Task: estimate the DD-r²SCAN result for a N_O center in baddeleyite-type hafnium dioxide (4-fold Hf-coordinated O site, mean distance 2.20 Å, total magnetic moment 1 μB for q = 0 and 0 μB for q = -1, metastable configuration for q = 0) (remark: one charge is never the lowest (negative U); the host also self-traps holes; such values missed their lab check).
Answer: emission width at 0 K (hole capture at charge -1) 0.50 eV

Q: What does rev-vdW-DF2 give for the reaction cyclo[CH(SiCl)CHCHCHCH]* → (Cp)* + SiCl* on Ni/Si-terminated NiSi(010) (axes b < a < c) (remark: this method missed its lab check)?
A: The activation barrier from the adsorbed reactant is 0.65 eV.

Q: What does r²SCAN + SOC give for LiIr (space group P-6m2) (remark: not checked against measurements)?
A: The Fermi surface area summed over both spins is 30.4 Å⁻², the mean Fermi velocity is 6.46 ×10⁵ m/s and the density of states at the Fermi level is 0.675 states/(eV atom).

Q: What does DD-r²SCAN give for a Hg_Si center in α-quartz silicon dioxide (overall spin moment 0 μB when the defect charge is 0, 1 μB when it is -1, metastable arrangement when it is 0) (remark: a lower electronic state was found; such values missed their lab check)?
A: The relaxation energy (charge 0, from the geometry of charge -1) is 2.31 eV and the relaxation energy (charge -1, from the geometry of charge 0) is 1.91 eV.

Task: estimate the RPBE//rev-vdW-DF2 result for the reaction HI* → H* + I* on N/Ti-terminated TiN(100) (remark: not checked against measurements).
Answer: reaction energy (each species adsorbed separately) -1.29 eV

Q: What does r2SCAN give for an O atom (bonded to 1 Ga and 3 Zn at 1.82 to 2.40 Å) in amorphous Ga-Zn oxide (Ga:Zn = 1:2) (defect-free, quenched sample 1) (remark: such values missed their lab check; a learned potential made the glass)?
A: The quadrupole coupling C_Q of ¹⁷O is 3.45 MHz and the field-gradient asymmetry η is 0.48.

Task: estimate the rev-vdW-DF2 result for the reaction cyclo[C(CHC)CHCHCHCH]* → CHCHCHC(CH)CHC* on Ru(0001) precovered with 2.0 CN per nm² (cell cross-section 1.02 nm^2) (remark: this method missed its lab check on clean surfaces' barriers).
Answer: activation barrier from the adsorbed reactant 0.99 eV, reverse activation barrier from the adsorbed product 0.51 eV and energy of the transition state less that on the clean surface, both relative to the gas 0.01 eV

Task: estimate the optB88-vdW//rev-vdW-DF2 result for CH3CH2CHC(a) → CH3CHCHC(a) + H(a) on the Ir(111) facet (remark: not checked against measurements).
Answer: reaction energy (each species adsorbed separately) 0.07 eV

Task: estimate the RPBE//rev-vdW-DF2 result for the TaCl3 adsorbate on an ε-TaN(10-11) slab with N termination (remark: the same calculation in rev-vdW-DF2 missed its lab check; may be bound too weakly, as this method favours another spin).
Answer: adsorption energy (negative if bound) -4.17 eV and formation energy (against Ta(s), HCl(g) and H2(g)) -4.36 eV

Task: estimate the one-shot HSE06 on r²SCAN+rVV10 orbitals and geometries result for a freestanding (111)-oriented ZrO2 thin film 5 cation layers thick, cut from the ferroelectric orthorhombic Pca2_1 phase (c-axis polarization, 5 H2O added to each side of the slab, in-plane cell area 46 Å²) (remark: not checked against measurements; some molecules are loosely bound and turn easily; sensitive to the arrangement of H; the k-mesh can miss a band edge).
Answer: ionisation energy (polarization's positive face) 5.64 eV, ionisation energy (polarization's negative face) 7.70 eV, electron affinity (polarization's positive face) 0.98 eV, electron affinity (polarization's negative face) 3.04 eV and calculated band gap (counting any surface states) 4.66 eV

Q: What does r²SCAN-D4/SMD//B3LYP-D4 give for the aqueous cleavage of the Si-Si bond of SiH3-SiH3 (a cluster model of silicon) by F⁻ (3 further explicit waters, etchant at 1 mol/L, associative path) (remark: this method missed its lab check)?
A: The Gibbs energy barrier at 25 °C (largest rise from the reactants or any minimum reached first) is 93.9 kJ/mol and the log10 of the Eyring rate per bond in s⁻¹ (25 °C, 1 mol/L of etchant) is -3.7.

Q: What does r²SCAN+rVV10 give for a top Al atom (originally bonded to 3 O and 3 F) carrying 3 CH3 (the surface has 3 F fewer) on fluorinated α-Al2O3 (0001) surface with an F coverage of 15.3 nm⁻² (1.37 nm^2 surface supercell)?
A: The Bader charge of the Al atom is 2.39 e, the total Bader charge of the ligands is -2.31 e, the outward displacement of the Al atom is 2.70 Å, the length of the Al atom's shortest bond to the surface is 2.15 Å and the number of the Al atom's remaining bonds to the surface is 1.

Task: estimate the ωB97M-V//ωB97X-D3(BJ) result for the gas-phase dissociation nPrCOOH → CH3CH2CH2CO + OH (parent molecule: butyric acid) (remark: not checked against measurements).
Answer: bond dissociation energy at 0 K 4.65 eV

Task: estimate the optB88-vdW//rev-vdW-DF2 result for the Mo/N-terminated (001) surface of β-phase Mo2N with a layer of adsorbed I atoms (cell cross-section 1.08 nm^2) (remark: not checked against measurements).
Answer: mean formation energy per adsorbate (0.9 per nm², against I2(g)) -2.68 eV, mean formation energy per adsorbate (1.9 per nm², against I2(g)) -2.68 eV, mean formation energy per adsorbate (2.8 per nm², against I2(g)) -2.60 eV, mean formation energy per adsorbate (3.7 per nm², against I2(g)) -2.55 eV, mean formation energy per adsorbate (4.6 per nm², against I2(g)) -2.50 eV and mean formation energy per adsorbate (5.6 per nm², against I2(g)) -2.46 eV

Task: estimate the LDA on PBEsol geometries result for amorphous YSi (a-YSi) (amorphized by a melt-quench cycle) (remark: a learned potential made the glass).
Answer: density of states at the Fermi level 0.62 states/(eV atom) and energy above the Cmcm crystal 0.286 eV/atom

Task: estimate the HSE06 on r²SCAN geometries result for an O atom (bonded to 2 In and 2 Zn at 1.97 to 2.21 Å) in amorphous InGaZnO4 (cooled at 3 K/ps) (defect-free, quenched sample 8) (remark: such values missed their lab check; a learned potential made the glass).
Answer: quadrupole coupling C_Q of ¹⁷O 1.16 MHz

Q: What does CCSD(T)//ωB97X-D3(BJ) give for the LaCl2 + H⁻ channel of DEA to gaseous LaHCl2 (remark: not checked against measurements)?
A: The thermochemical threshold energy at 0 K is 2.18 eV.

Q: What does LAK on r²SCAN geometries give for a Ga atom (neighbours O at 1.85, 1.89, 1.91 and 2.03 Å; H at 1.67 Å; nearest metal Ga at 2.79 Å; 1.67 Å from the defect) at an O vacancy holding one H (charge -1; as H on metal; the missing O was bonded to 2 In and 2 Ga; nearest metals Ga at 2.0 Å, In at 2.1 Å, In at 2.2 Å, Ga at 2.2 Å and In at 3.5 Å) in non-crystalline In–Ga–Zn oxide with [In]:[Ga]:[Zn] = 3:2:1 (remark: such values missed their lab check; a learned potential made the glass; metals trap two of the electrons, and in HSE06 such forms are almost never as stable as charge +1)?
A: The quadrupole coupling C_Q of ⁷¹Ga is 10.1 MHz and the field-gradient asymmetry η is 0.71.

Q: What does scalar-relativistic r²SCAN give for the magnesium–strontium neutral-atom pair in isolation (lowest state identified, atoms colliding head-on, vs. initial relative kinetic energy) (remark: not checked against measurements)?
A: The distance of closest approach (at 1000 eV) is 0.4923 Å and the distance of closest approach (at 3000 eV) is 0.3207 Å.

Q: What does PBE0-D3(BJ) on r²SCAN+rVV10 geometries give for the reaction Si-Si + H2 → Si-H + H-Si of one molecule with one Si-Si bond in hydrogenated amorphous silicon, with 10% H (modelled as H12Si108) (at one 2.43 Å bond picked for a low product, with the attacked Si bonded to 4 Si, and the leaving Si to 4 Si at angles of 62°, 91° and 119° to the bond) (remark: barely checked against measurements; a learned potential made the glass; some cells of the glass have a lower form; probably about 0.2 eV too low, to judge by coupled cluster on molecules; the highest of 2 saddles; a higher saddle may lie on the way)?
A: The transition-state energy (relative to the free gas and the empty glass) is 1.18 eV.

Task: estimate the transition-state theory on rev-vdW-DF2//r²SCAN+rVV10 result for tetrakis(dimethylamido)hafnium adsorbed on a full inhibitor layer of hexafluoroacetylacetone (enol) (bound by Hhfac → C5HO2F6* + ½ H2; 2.7 per nm²) on bare Cu(111) slab (1.48 nm² periodic slab, gas held at 10 Pa) (remark: not checked against measurements; with estimated vibrations).
Answer: log10 of the equilibrium fractional coverage by the intact molecule, ignoring reactions (250 °C) -11.3

Q: What does r2SCAN give for wurtzite GaN doped with 50% Sc on the cation sites ((0001) film, +1% epitaxial strain, one Ga24Sc24N48 SQS supercell) (remark: the same calculation in r2SCAN+rVV10 missed its lab check)?
A: The optical permittivity perpendicular to c is 5.91 and the optical permittivity along c is 6.16.

Task: estimate the RPBE result for a Si dangling bond (backed by two Ge and one O) near the interface of HfO2/SiO2 on Si0.75Ge0.25(001) strained to Si (0.4 Å into the Si0.75Ge0.25 from interface 4, the lower (001) face of Si0.75Ge0.25 against SiO2, total charge 0, reaction: Si• + NH3 → Si-NH2 + H) (remark: one path at one site in one model; the bonds that change differ from those named; the end was held apart, and is no minimum; the released atom ends up bonded, not free; a doubtful saddle; no saddle lies above both ends; not checked against measurements).
Answer: reverse barrier 0.00 eV

Q: What does ωB97M-V//ωB97X-D3(BJ) give for the gas-phase ligand exchange Pt(MeCp)(CH3)3 + AlH3 → PtH(MeCp)(CH3)2 + AlH2(CH3)?
A: The Eckart tunneling factor at the highest transition state (100 °C) is 1.1, the Eckart tunneling factor at the highest transition state (200 °C) is 1, the Eckart tunneling factor at the highest transition state (300 °C) is 1 and the Eckart tunneling factor at the highest transition state (400 °C) is 1.